First-principles data

| formula | case | theory | remark | result |
|---|---|---|---|---|
| rearranged amorphous Si3N4 with NH2 and NH groups | one impact of a neutral 25 eV H atom, θ = 0° from the surface normal, impact parameter b = 1.12 Å (N, depth 4.2 Å) and 0.41 Å (Si, depth 5.2 Å), T_slab = 0 K, depth = 0 at the topmost host atom, negative above | r2SCAN molecular dynamics | the slab is thin for this impact; one trajectory, not a mean; a learned potential made the glass | projectile depth at 5.6 fs 2.89 Å; projectile depth at 6.5 fs 3.52 Å; projectile depth at 8.5 fs 4.64 Å; projectile depth at 13.1 fs 4.67 Å; projectile depth at 20 fs 5.81 Å; projectile depth at 26.2 fs 7.59 Å |
| clean Si(100)-p(2×2) asymmetric-dimer surface after addition of 10.2 Cl/nm² | one impact of a neutral 50 eV Ar atom, θi = 0°, aim point 0.1 Å off the centre of the largest gap between the top atoms, impact parameters 0.29 Å to Cl (1.1 Å below the top) and 0.60 Å to Si (3.0 Å below the top), T = 0 K, at the instant of maximum force on the projectile | r2SCAN molecular dynamics | the slab is thin for this impact; one trajectory, not a mean | projectile depth d below the host's uppermost atom (d < 0 above it) 0.01 Å |